DFT results

* Co(CH3N(CH3)CH2CHN(CH3)CH3)Cl2 adsorbed on CoSi2(111) terminated by a layer of Si atoms: optB88-vdW//rev-vdW-DF2 (remark: the same calculation in rev-vdW-DF2 missed its lab check; a bond is so stretched that an adsorbate may be little more than its pieces; some starts fell apart, so it may be short-lived) formation energy (against Co(s), CH4(g), NH3(g), HCl(g) and H2(g)) 2.75 eV
* vacuum-separated ZrO2 (001) slab containing 4 cation planes and constructed from the tetragonal structure (space group P42/nmc), indexed on a 3.6 × 3.6 × 5.2 Å cell, with 2 H2O taken up on each face per 26 Å² cell: HSE06 on r²SCAN+rVV10 geometries (remark: not checked against measurements; the film left that phase as it relaxed, and what it became depends on the search) excess energy per surface area (mean of both faces, relative to the crystal and free H2O at 0 K) -0.074 J/m², energy relative to the bulk monoclinic (P21/c) phase and free H2O at 0 K 65.3 meV per cation
* gas-phase DEA channel MgI(OH) + e⁻ → MgI + OH⁻: CCSD(T)//ωB97X-D3(BJ) (remark: not checked against measurements) thermochemical threshold energy at 0 K 2.91 eV
* NH3 on the 2×1 Si(100) surface, each dimer half OH- and half H-terminated, with the OH ends all on one side of the row, coverage 0.85 per nm², intact: CCSD(T)-corrected RPA+rSE//r²SCAN+rVV10 (remark: not checked against measurements) adsorption energy (negative if bound) -0.65 eV